{"formula": "wurtzite AlN", "sg": "P63mc", "case": "Zn on Al's site next to interstitial H, net spin 1 μB at charge -1 and 0 μB at charge -2", "xc": "DD-r²SCAN", "remark": "one charge is never the lowest (negative U); the pair isn't bound at some charges; from an extrapolated curve; such barriers missed their lab check, and real ones can be far lower", "classical hole-capture energy barrier from the crossing of the configuration-coordinate curves, initial charge -2 [eV]": 1.45}